First-principles data

When the (100) tetragonal NiPd2RuGe2 surface [P4/nmm, no. 129] (film 5.5 angstroms in thickness) is calculated with LDA, the density of states within about 0.2 eV of the Fermi level is 0.597 states/eV per atom.
When the (010) surface of WMoO4 [Cmmm] (14.0 Å film) is calculated with GGA-PBE, the density of states within about 0.2 eV of the Fermi level is 0.367 states/eV per atom.
When MnP-type NiGe is calculated with r²SCAN, the density of states within about 0.2 eV of the Fermi level is 0.257 states/eV per atom.
When the (100) tetragonal Pd2CaP2 surface [I4/mmm, no. 139] (film 4.1 angstroms in thickness) is calculated with r2SCAN+rVV10 (remark: doubtful), the density of states within about 0.2 eV of the Fermi level is 0.180 states/eV per atom.
We ran GGA-PBE on alpha-Ta2C [P-3m1] and found that its density of states within about 0.2 eV of the Fermi level is 0.228 states/eV per atom and its mean Fermi velocity is 4.641 10⁵ m/s.
We ran PW91 on the (010) surface of Ni2GeSi [P21/m] (5.1 Å film) and found that its density of states within about 0.2 eV of the Fermi level is 0.543 states/eV per atom.
We ran LDA (VWN) on the (110) Ag surface (film 17.6 angstroms in thickness) and found that its density of states within about 0.2 eV of the Fermi level is 0.282 states/eV per atom.
When the (001) orthorhombic PtSi surface (film 8.9 angstroms in thickness) is calculated with GGA-PBE, the density of states within about 0.2 eV of the Fermi level is 0.389 states/eV per atom.
We ran GGA-PBE on the (111) Ni surface (film 8.1 angstroms in thickness) and found that its density of states within about 0.2 eV of the Fermi level is 1.811 states/eV per atom, its spin polarisation near the Fermi level is -81.12 % and its largest spin moment on one atom is 0.681 μB.
We ran AM05 on the (100) surface of HfPtSi2 [Pmn21] (4.1 Å film) and found that its density of states within about 0.2 eV of the Fermi level is 0.422 states/eV per atom.
When the (010) monoclinic MoW2Ta2 surface [Cm, no. 8] (film 4.5 angstroms in thickness) is calculated with r²SCAN, the density of states within about 0.2 eV of the Fermi level is 1.187 states/eV per atom.
We ran LDA on an atomically thin sheet of trigonal Nb3Cl8 [P-3m1, no. 164] (2-layer stack) and found that its density of states within about 0.2 eV of the Fermi level is 0.467 states/eV per atom.
When the (101) tetragonal AuZr4P surface [P4/mcc, no. 124] (film 4.1 angstroms in thickness) is calculated with GGA-PBE, the density of states within about 0.2 eV of the Fermi level is 1.036 states/eV per atom.
When monoclinic Bi4AuSn4Cu [C2, no. 5] is calculated with r²SCAN, the density of states within about 0.2 eV of the Fermi level is 0.490 states/eV per atom.
We ran GGA-PBEsol on the (110) surface of PtNiSi2 [P4mm] (4.6 Å film) and found that its density of states within about 0.2 eV of the Fermi level is 0.241 states/eV per atom.
When a (0001) film of Tc (about 9 Å thick, with Re for the outermost Tc) is calculated with LDA, the density of states within about 0.2 eV of the Fermi level is 0.761 states/eV per atom.
When the (100) D022 Ni3V surface (film 8.7 angstroms in thickness) is calculated with r²SCAN, the density of states within about 0.2 eV of the Fermi level is 1.046 states/eV per atom.
We ran PBE+D3(BJ) on an atomically thin sheet of tetragonal ordered GaSb0.5As0.5 [P4mm, no. 99] (1-layer-thick film) (remark: doubtful) and found that its density of states within about 0.2 eV of the Fermi level is 0.219 states/eV per atom.
We ran GGA-PBEsol on a (110) film of NbC (about 13 Å thick, with W for the outermost Nb) and found that its density of states within about 0.2 eV of the Fermi level is 0.385 states/eV per atom.
When the (001) orthorhombic NbTa2Si6 surface [C222, no. 21] (film 19.8 angstroms in thickness) is calculated with r2SCAN+rVV10, the density of states within about 0.2 eV of the Fermi level is 0.544 states/eV per atom.
We ran r²SCAN on the (11-20) rhombohedral InTlLi5 surface [R3m, no. 160] (film 11.4 angstroms in thickness) (remark: doubtful) and found that its density of states within about 0.2 eV of the Fermi level is 0.370 states/eV per atom.
When a (11-20) thin film of YB2 (thickness ≈ 12 Å, Hf substituted for the outermost Y) is calculated with PBE+rVV10L, the density of states within about 0.2 eV of the Fermi level is 0.457 states/eV per atom.
We ran GGA-PBE on a (110) film of Fe (about 8 Å thick, with Ni for the outermost Fe) and found that its density of states within about 0.2 eV of the Fermi level is 0.959 states/eV per atom, its spin polarisation near the Fermi level is -59.47 % and its largest spin moment on one atom is 2.570 μB.
We ran r²SCAN on AlB2-type TiB2 and found that its density of states within about 0.2 eV of the Fermi level is 0.126 states/eV per atom.